Within r²SCAN+D3(BJ), a two-dimensional (2D) nanosheet of Br4 Cl2 Mg3 (remark: doubtful: it includes the strain energy of another functional's geometry) is found to have an enthalpy of mixing from the two-dimensional end members MgCl2 and MgBr2 of the same structure type of 2.327 meV atom⁻¹.